Be₂B₆O₁₁ [P1, No. 1] / r2SCAN / net magnetic moment μ: 0.00 μB per atom
CoNi₃Si₂ (cobalt nickel silicide) [Pmn2₁, No. 31] / r2SCAN / volume per atom: 10.6 Å^3/atom